Computed values

formula & method & remark & result \\
\hline
P6/mmm YGa2(0001) on Fm-3m Cu(111) & r2SCAN+rVV10 & - & work of separation per unit area 2.57 J/m^2; shortest nearest-neighbour distance across the interface 2.55 Å; work function difference (YGa$_2$ minus Cu) -0.95 eV \\
orthorhombic perovskite-type LaInO$_3$(100) covered by Ni(111) & r2SCAN+rVV10 & this method failed a lab check: a work of adhesion's change between two substrates & interface separation energy 1.77 J/m^2; W$_{adh}$ (upper limit 2 × metal surface energy) 1.77 J/m^2; contact angle 106 deg \\
P42/mnm TaO2(100) on P6222 NbSi2(0001) & r2SCAN+rVV10 & - & work of separation per unit area 2.14 J/m^2; shortest nearest-neighbour distance across the interface 1.75 Å; work function difference (TaO$_2$ minus NbSi$_2$) 1.15 eV \\
film of P4/mmm TiAl(101) on P-3m1 BaMg$_2$Bi$_2$(0001) & r2SCAN+rVV10 & this method failed a lab check: work of separation & work of separation per unit area 1.37 J/m^2 \\
film of P6$_3$/mmc Pr(0001) on Fm-3m CaO(100) & r2SCAN+rVV10 & this method failed a lab check: work of separation & work of separation per unit area 0.76 J/m^2 \\
Fm-3m NdSe(100) on P4/mmm MnPd(001) & r2SCAN+rVV10 & - & work of separation per unit area 2.23 J/m^2; shortest nearest-neighbour distance across the interface 3.00 Å; work function difference (NdSe minus MnPd) -1.67 eV \\
film of P6$_3$/mmc Ho(10-10) on F-43m ZnS(100) & r2SCAN+rVV10 & this method failed a lab check: work of separation & work of separation per unit area 2.81 J/m^2 \\
film of P-3m1 Tm$_2$O$_2$S(0001) on Fddd InOF(011) & r2SCAN+rVV10 & - & work of separation per unit area 1.86 J/m^2; shortest nearest-neighbour distance across the interface 2.13 Å; dipole potential step across the interface -0.58 eV \\
film of Pnma GdScO$_3$(100) on Fm-3m CaF$_2$(110) & r2SCAN+rVV10 & - & work of separation per unit area 1.22 J/m^2; shortest nearest-neighbour distance across the interface 2.17 Å; dipole potential step across the interface 1.93 eV \\
film of P2$_1$2$_1$2$_1$ Ag$_2$GeO$_3$(010) on P4$_2$/mnm TiO$_2$(101) & r2SCAN+rVV10 & - & work of separation per unit area 1.62 J/m^2; shortest nearest-neighbour distance across the interface 1.76 Å; dipole potential step across the interface -1.06 eV \\
Cmcm ZrSi(010) on Fm-3m Rh2P(110) & r2SCAN+rVV10 & - & work of separation per unit area 3.33 J/m^2; shortest nearest-neighbour distance across the interface 2.25 Å; work function difference (ZrSi minus Rh$_2$P) -0.33 eV \\
film of Pm-3m PrCd(110) on P4/mmm TiAl(110) & r2SCAN+rVV10 & - & work of separation per unit area 2.07 J/m^2; shortest nearest-neighbour distance across the interface 2.70 Å; work function difference (PrCd minus TiAl) -0.74 eV \\
orthorhombic aluminum tetraoxycarbide (010)/orthorhombic perovskite lanthanum chromite (110) interface & r2SCAN+rVV10 & - & work of separation per unit area 2.74 J/m^2; shortest nearest-neighbour distance across the interface 1.76 Å; dipole potential step across the interface 1.74 eV \\
film of Im-3m Nb(110) on Immm V$_3$B$_4$(112) & r2SCAN+rVV10 & - & work of separation per unit area 5.20 J/m^2; shortest nearest-neighbour distance across the interface 2.27 Å; work function difference (Nb minus V$_3$B$_4$) -0.05 eV \\
film of R32 Ni$_3$Se$_2$(11-20) on P4/nmm LiOH(001) & r2SCAN+rVV10 & this method failed a lab check: work of separation & work of separation per unit area 0.59 J/m^2 \\
film of P6$_3$/mmc PtSn(10-11) on Fm-3m TiN(100) & r2SCAN+rVV10 & - & work of separation per unit area 2.10 J/m^2; shortest nearest-neighbour distance across the interface 2.04 Å; work function difference (PtSn minus TiN) 2.00 eV \\
P63/m Si3N4(0001) on P63mc PbI2(0001) [4H polytype] & r2SCAN+rVV10 & - & work of separation per unit area 0.52 J/m^2; shortest nearest-neighbour distance across the interface 2.83 Å; dipole potential step across the interface 1.66 eV \\
film of Pbam Pb$_3$O$_4$(100) on Fd-3m Ge(110) & r2SCAN+rVV10 & - & work of separation per unit area 1.83 J/m^2; shortest nearest-neighbour distance across the interface 1.77 Å; dipole potential step across the interface 0.54 eV \\
film of P2$_1$2$_1$2$_1$ Ag$_2$GeO$_3$(011) on P-4m2 InGaSb$_2$(100) [zincblende (110)] & r2SCAN+rVV10 & - & work of separation per unit area 1.44 J/m^2; shortest nearest-neighbour distance across the interface 2.15 Å; dipole potential step across the interface 0.36 eV \\
film of Cmcm KCuO$_2$(010) on Pnma GeS(100) & r2SCAN+rVV10 & - & work of separation per unit area 0.28 J/m^2; shortest nearest-neighbour distance across the interface 3.18 Å; dipole potential step across the interface -1.02 eV \\
film of I-42d ZnSiAs$_2$(110) on P4$_1$2$_1$2 MgAs$_4$(100) & r2SCAN+rVV10 & - & work of separation per unit area 0.78 J/m^2; shortest nearest-neighbour distance across the interface 2.34 Å; dipole potential step across the interface 0.21 eV \\
film of Cmcm ZrSi$_2$(010) on Fd-3m MgRh$_2$O$_4$(100) & r2SCAN+rVV10 & this method failed a lab check: work of separation & work of separation per unit area 5.29 J/m^2 \\
Si-terminated caesium chloride-type RuSi(111) covered by CuZn(110) & r2SCAN+rVV10 & - & interface separation energy 2.46 J/m^2; W$_{adh}$ (upper limit 2 × metal surface energy) 2.46 J/m^2; contact angle 58 deg; interlayer distance at the interface 1.72 Å \\
film of Cmce P(010) on P4$_1$2$_1$2 TeO$_2$(101) & r2SCAN+rVV10 & - & work of separation per unit area 0.33 J/m^2; shortest nearest-neighbour distance across the interface 3.06 Å; dipole potential step across the interface 0.06 eV \\